Simulation summary

Task: estimate the vdW-DF-cx result for CsSi3BP4 (P21/m).
Answer: enthalpy of formation -0.32 eV/atom

Task: estimate the r2SCANh result for Sr5Ag6Hg(AsO4)6 (P-1).
Answer: enthalpy of formation -1.66 eV/atom

Task: estimate the learned potential, on a structure that it relaxed and DFT didn't result for a Ni5InS2(001) slab (I4/mmm).
Answer: E_ads of CO (MLIP energy and geometry, no DFT relaxation) -0.14 eV

Q: What does DD-r2SCANH with spin-orbit coupling give for tellurium(VI) oxide (R-3c)?
A: The energy by which the lowest direct gap exceeds the band gap with the DD-r2SCANH functional is 0.00 eV.

Q: What does DFT-r2SCAN give for Mn10RhPd33I2 (Amm2) (remark: the magnetic order is undecided)?
A: The net spin moment is 0.24 μ_B/atom.

Q: What does DFT-r2SCAN give for the (111) surface of cubic BaF2 (Fm-3m)?
A: The surface energy per unit area is 0.35 J/m².
In the lab, it shows a surface energy of 0.28 J/m² (single crystal, (111) face, low temperature, cleavage).

Task: estimate the r2SCAN+rVV10 result for Cs3Pd4PbSn (Cm).
Answer: enthalpy of formation -0.27 eV/atom

Task: estimate the HSE06+D3 result for TlGaO2(OH)2 (P21/c).
Answer: volume per atom 9.6 A^3/atom

Q: What does r2SCAN+rVV10 give for a RbPb2I4Br(001) slab (C2/m) (remark: about 1.5 eV more on a face of like energy)?
A: The E_vac − E_CBM (semilocal DFT) is 2.92 eV and the ionisation potential from a semi-local functional is 5.24 eV.

Task: estimate the DFT (LDA) result for Zr5CN4 (R-3m).
Answer: net spin moment 0.00 μ_B/atom

Task: estimate the r2SCAN+rVV10 result for KBa2IrO6 (P21/c).
Answer: shear modulus G 26 GPa and Young's modulus 69 GPa

Task: estimate the r2SCAN+rVV10 result for the (001) surface of LiGdHg10Se4S8 (Pc).
Answer: surface energy per unit area 0.42 J/m²

Task: estimate the r2SCAN+rVV10 result for CdZnSeS (Pmc21).
Answer: enthalpy of formation -0.81 eV/atom

Task: estimate the DFT-r2SCAN result for MnIr2Pd (P4/nmm).
Answer: enthalpy of formation -0.24 eV/atom

Task: estimate the the study of adsorption in HSE06+D4 (starting from r2SCAN+rVV10's structures) result for a NaCuReCl6(001) slab (P21) (slab: large).
Answer: adsorption energy E_ads of CO calculated using HSE06 with the D4 dispersion correction -0.76 eV

Q: What does DFT-r2SCAN give for Ni6As5Te3 (P-3m1)?
A: The density ρ is 7.28 g/cm³, the ΔE vs. competing phases is 34 meV per atom, the E_coh per atom is 3.75 eV/atom and the density of states at the Fermi energy is 0.47 per eV per atom.